DFT results

Compound & Symmetry & System & Theory & Remark & Result & experimental value \\
\hline
NbW2C2N & P3m1 & N-site O, 1/4 substitution & BLYP & doubtful: it includes the strain energy of another functional's geometry & substitution energy -0.9 eV & - \\
YbMg2Sb2 & P-3m1 & - & r2SCAN+D3(BJ) & 4f levels left out & calculated smallest valence-to-conduction band gap at the same k-point 1.916 eV & - \\
ScGaAs2 & P3m1 & - & r2SCANh & - & calculated VBM–CBM gap 1.8 eV & - \\
Si2GeSn & P3m1 & - & r²SCAN & - & density of states within about 0.2 eV of the Fermi energy 0.051 states/eV per atom & - \\
YSc2Al2N5 & C2/m & - & PBEsol & - & average bond length from Sc to its 6 closest atoms 2.236 Å; average bond length from Al to its 6 closest atoms 2.164 Å & - \\
SiO2 & Pna21 & (010) surface, 14.1 Å film & HSE06@PBE & - & electron affinity (EA) 3.7 eV & SiO2 (amorphous): electron affinity 0.9 eV (298 K) \\
TiSiC2 & P3m1 & neutral O interstitial defect, calculated in a cell of 36 atoms & PBE & - & greatest distance moved by any host atom 0.547 Å & - \\
WMoC (010) & Pna2_1 & thickness t = 9.1 Å & PBE & - & density of states within about 0.2 eV of the Fermi energy 0.608 states/eV per atom & - \\